First-principles data

Crystal  System  Method  Remark  Result
clean Ru(0001)  reaction Hf(NMe2)4 → Hf(NMe2)3* + NMe2* (Hf(NMe2)4 = tetrakis(dimethylamido)hafnium) at a full inhibitor layer of butanal (bound by butanal → C4H7O* + ½ H2; 3.8 per nm²), less one molecule per cell,, surface cell area 1.57 nm²  r2SCAN+rVV10  not checked against measurements; the inhibitors move aside, over an unknown barrier  final-state energy with products adsorbed, relative to reactants at infinite separation -1.33 eV
step in which adsorbed CHC(C)O and adsorbed O react to give adsorbed CC(C)O and adsorbed OH on Mo(321)  -  r2SCAN+rVV10//rev-vdW-DF2  not checked against measurements  ΔEr (each adsorbed species calculated separately) 0.78 eV
silanol-terminated SiO2(101) in the α-cristobalite structure, αOH = 4.9 OH/nm² (single silanols only)  reaction O-H* + SiMe3(NC4H8) → O-SiMe3* + pyrrolidine (first ligand exchange), 1.63 nm² supercell  ωB97M-V//r2SCAN+rVV10 with a CCSD(T) cluster correction  not checked against measurements; the by-product is still bonded  reaction energy to the adsorbed product state, referenced to the separated reactants, before desorption -0.63 eV
reaction of adsorbed Al(CH3) with adsorbed H to form adsorbed Al and adsorbed CH4 on Cu(111)  -  rev-vdW-DF2  this method puts whole depositions too far uphill  ΔEr (each adsorbed species calculated separately) 0.41 eV
the reaction CH2N* → CH2* + N* on Rh(111)  -  RPBE//rev-vdW-DF2  not checked against measurements  ΔEr (each adsorbed species calculated separately) 0.08 eV